Simulation summary

Q: What does PET-MAD-S 1.6+D3(BJ) (machine-learned potential) give for Ba₂TiSnO₆ (space group C2/m, No. 12) (at the lattice parameters of Ba₂PbSnO₆)?
A: The lowest optical-branch frequency at the BZ center (negative for an imaginary mode) is 72.25 cm⁻¹.

Task: estimate the DFT (PBEsol) result for Ta5MoN6 (space group P-62m).
Answer: mean atomic volume 11 Å^3/atom

Task: estimate the HSE06 hybrid DFT result for Zr₄CoPd (space group P4/mmm, No. 123).
Answer: magnetization M 0.3 μB/atom

Task: estimate the DFT (PBEsol) result for CdCN₂ (space group R3̄m, No. 166) (under biaxial strain of -1.5% in the (112̄0) plane) (remark: without LO-TO splitting).
Answer: ω_max(Γ) 2055 cm⁻¹

Q: What does LDA+U give for Li₃PSe₄ (space group I4̄2m, No. 121)?
A: The m_e* is 0.95 m0.

Task: estimate the PBEsol+DMFT result for Nb₂AlC (space group R3̄m, No. 166).
Answer: maximum dynamically screened moment of a d shell in the paramagnetic state 0.095 μ_B, instantaneous d-shell moment (maximum over sites) 1.697 μ_B and quasiparticle mass renormalisation 1.083

Q: What does LAK give for Cu₂Pt₃ (space group P3̄m1, No. 164)?
A: The mean atomic volume is 16 Å^3/atom.

Task: estimate the r2SCAN meta-GGA result for BaZnBO₃F (space group P6̄, No. 174) (under biaxial strain of +3% in the (112̄0) plane) (remark: without LO-TO splitting).
Answer: ω_max(Γ) 1239 cm⁻¹

Q: What does r2SCAN meta-GGA give for Sc3GaN4 (space group Pmmm) (+0.8% biaxial strain in the (010) plane)?
A: The largest Sc–ligand distance in the first coordination shell is 2.267 Å and the strain component in the direction normal to (010) is -0.542 %.

Task: estimate the MACE-MPA-0 (machine-learned potential) result for Be2HgZnSe4 (space group Cm) (remark: without LO-TO splitting).
Answer: ω_max(Γ) 495 cm⁻¹

Task: estimate the AM05 result for CsK2Sb (space group Fm-3m) (-2% biaxial strain in the (001) plane).
Answer: mean atomic volume 40 Å^3/atom

Task: estimate the GFN1-xTB (tight binding) result for ordered Ge₀.₂₅Si₀.₇₅ (space group R3̄, No. 148) (+1% [0001] uniaxial strain).
Answer: mean atomic volume 21 Å^3/atom

Task: estimate the SOGGA result for CaSn₂As (space group P4/mmm, No. 123).
Answer: E_form -0.5 eV per atom

Task: estimate the r2SCAN meta-GGA result for PbMg₄S₃Se₂ (space group C2/m, No. 12).
Answer: E_form -1.4 eV per atom

Q: What does DFT (PBEsol) give for VMo2SiC4 (space group P3m1)?
A: The bulk elastic modulus is 212 GPa.

Task: estimate the HSE06 hybrid DFT result for HfNbWC₂ (space group R3m, No. 160).
Answer: mean atomic volume 13 Å^3/atom